Crystal	Case	Functional	Remark	Minimum Zr(molecule)–C(inhibitor) distance [Å]	Height of the precursor Zr atom above the topmost heavy atom of the undisturbed layer [Å]	net Bader charge of the adsorbed molecule [e]
a-SiO2 with an OH site density of 4.1 sites/nm²	ZrCl4 adsorbed on a full inhibitor layer of (dimethylamino)trimethylsilane (bound by SiMe3(NMe2) + H* → SiC3H9* + C2H7N; 2.8 per nm²), surface cell area 1.45 nm²	r2SCAN+rVV10	one patch of a glass that a learned potential made; the slab has a lower form	2.93	0.3	-0.02